First-principles data

Q: What does LAK ΔSCF on r2SCAN geometries give for an In atom (with a share of the trapped electrons; neighbours O at 2.17, 2.18 and 2.19 Å; nearest metal Zn at 3.01 Å; 1.89 Å from the defect) at an O vacancy with one H 2.7 Å away (charge -1; as H on metal; the missing O was bonded to 4 In; the metals nearest to the vacant site are In at 1.9 Å, In at 2.3 Å, In at 2.6 Å, In at 2.7 Å and In at 2.8 Å) in amorphous 3:1:1 indium-gallium-zinc oxide (remark: not checked against measurements; a learned potential made the glass; it may ionize in a larger cell; metals trap two of the electrons, and in HSE06 such forms are almost never as stable as charge +1; without the cell's charged background, about 0.2 eV higher per unit of positive charge)?
A: The core-level In 3d binding-energy shift (relative to its element's mean in the defect-free film) is -0.61 eV.

Task: estimate the r2SCAN ΔSCF result for an In atom (neighbours O at 2.04, 2.15, 2.18 and 2.18 Å; H at 1.80 Å; nearest metal Zn at 2.85 Å; 1.8 Å from the defect) at interstitial H (charge -1; as H on metal; nearest metals In at 1.8 Å, Ga at 2.2 Å, Ga at 2.5 Å, Ga at 2.7 Å and In at 2.8 Å) in amorphous 1:4:1 indium-gallium-zinc oxide (remark: not checked against measurements; a learned potential made the glass; usually not the lowest form at this charge; includes a lasting rearrangement of the glass; without the cell's charged background, about 0.2 eV higher per unit of positive charge).
Answer: core-level In 3d binding-energy shift (relative to its element's mean in the defect-free film) -0.51 eV